First-principles data

Formula; Case; Functional; Zero-point correction to the co-adsorption energy of both molecules before reaction [eV]; Zero-point correction to the reaction energy (from the separated reactants to the separated products) [eV]
GaN(10-10), with one NH2 on each top Ga and one H on each top N; etch step *Ga + *NH2 + HF(g) + NH3(g) → *Ga-F + NH3(g) + NH3(g) (HF turning NH2 into NH3, with NH3 as the proton's relay), 0.99 nm² cell; r2SCAN+rVV10; 0.15; 0.02